Simulation summary

[MS2] rhombohedral LaPd₂In (space group R3̄m): density of states within about 0.2 eV of the Fermi energy = 0.534 states/eV per atom, mean carrier speed at the Fermi energy = 5.603 10⁵ m/s
[r2SCAN-L] tetragonal Ti₄IrCu₃ (space group P4mm): density of states within about 0.2 eV of the Fermi energy = 0.695 states/eV per atom
[OFR2] tetragonal Pd₄AgAl₅ (space group P4/mmm): density of states within about 0.2 eV of the Fermi energy = 0.291 states/eV per atom
[rev-vdW-DF2] Sc4HfCu (space group P4/mmm), on the lattice of Sc4HfAg: density of states within about 0.2 eV of the Fermi energy = 1.354 states/eV per atom
[HSE12] rhombohedral CuInSn (space group R3̄m): density of states within about 0.2 eV of the Fermi energy = 0.286 states/eV per atom
[PBEsol] Zr2SnN (space group R-3m): density of states within about 0.2 eV of the Fermi energy = 0.470 states/eV per atom, mean carrier speed at the Fermi energy = 5.868 10⁵ m/s
[r²SCAN] hexagonal WNi₃ (space group P6₃/mmc): density of states within about 0.2 eV of the Fermi energy = 0.895 states/eV per atom, energy per atom referenced to the I4/mmm structure = 50.07 meV atom⁻¹
[HISS] YScSe2 (space group R3m): density of states within about 0.2 eV of the Fermi energy = 0.182 states/eV per atom, mean carrier speed at the Fermi energy = 3.060 10⁵ m/s